## NaBS2O8 (space group P2/c, #13)
r2SCAN results
B quadrupolar coupling constant CQ (absolute value): 0.278 MHz
highest ν_NQR(B): 0.140 MHz
principal component of the electric field gradient at the sulfur site: -6.28 ×10²¹ V/m²
EFG asymmetry parameter η at the S site: 0.64
S quadrupolar coupling constant CQ (absolute value): 10.5 MHz
highest ν_NQR(S): 5.62 MHz

## RbLiCu2Cl4 (space group I222)
r2SCAN+rVV10 results
Li quadrupolar coupling constant CQ (absolute value): 0.023 MHz
highest ν_NQR(Li): 0.012 MHz
principal component of the electric field gradient at the copper site: -8.05 ×10²¹ V/m²
EFG asymmetry parameter η at the Cu site: 0.22
Cu quadrupolar coupling constant CQ (absolute value): 42.8 MHz
highest ν_NQR(Cu): 21.6 MHz

## CuSc2SbO6 (space group R3)
r2SCAN results
Sb quadrupolar coupling constant CQ (absolute value): 32.6 MHz
highest ν_NQR(Sb): 9.77 MHz

## Y6Ge2SbTe3 (space group C2/m, #12)
r2SCAN+rVV10 results
Sb quadrupolar coupling constant CQ (absolute value): 21.9 MHz
highest ν_NQR(Sb): 6.23 MHz

## Rb3Na2ScF9 (space group P-3m1, #164)
r2SCAN results
Sc quadrupolar coupling constant CQ (absolute value): 0.985 MHz
highest ν_NQR(Sc): 0.211 MHz

## C12H24B2F8GdNa5O21 (space group R32)
r2SCAN+rVV10 results
B quadrupolar coupling constant CQ (absolute value): 0.184 MHz
highest ν_NQR(B): 0.092 MHz

## Ce3TaO6Br3 (space group P6_3/m, #176)
r2SCAN+U results
O quadrupolar coupling constant CQ (absolute value): 0.812 MHz
highest ν_NQR(O): 0.225 MHz
principal component of the electric field gradient at the bromine site: -7.23 ×10²¹ V/m²
EFG asymmetry parameter η at the Br site: 0.60
Br quadrupolar coupling constant CQ (absolute value): 54.0 MHz
highest ν_NQR(Br): 28.6 MHz

## K2MoCl6 (potassium hexachloromolybdate(IV)) (space group C2/m, #12)
r2SCAN+U+rVV10 results
Mo quadrupolar coupling constant CQ (absolute value): 7.59 MHz
highest ν_NQR(Mo): 2.13 MHz

## Ba2SrTaO6 (space group P2_1/c, #14)
r2SCAN results
Sr quadrupolar coupling constant CQ (absolute value): 17.9 MHz
highest ν_NQR(Sr): 2.85 MHz
principal component of the electric field gradient at the tantalum site: -4.02 ×10²¹ V/m²
EFG asymmetry parameter η at the Ta site: 0.88
Ta quadrupolar coupling constant CQ (absolute value): 308 MHz
highest ν_NQR(Ta): 60.6 MHz

## La2O2(SO4) (lanthanum oxysulfate) (space group C2/c, #15)
r2SCAN results
S quadrupolar coupling constant CQ (absolute value): 1.33 MHz
highest ν_NQR(S): 0.673 MHz

## Sc2Mn3Si (space group P6_3/mmc, #194)
r2SCAN results
Mn quadrupolar coupling constant CQ (absolute value): 27.1 MHz
highest ν_NQR(Mn): 7.40 MHz
principal component of the electric field gradient at the silicon site: -1.36 ×10²¹ V/m²
EFG asymmetry parameter η at the Si site: 0.60

## MnRuGe4 (space group I4/mcm, #140)
r2SCAN results
Ru quadrupolar coupling constant CQ (absolute value): 3.65 MHz
highest ν_NQR(Ru): 1.09 MHz
principal component of the electric field gradient at the germanium site: 7.15 ×10²¹ V/m²
EFG asymmetry parameter η at the Ge site: 0.81
Ge quadrupolar coupling constant CQ (absolute value): 33.9 MHz
highest ν_NQR(Ge): 5.34 MHz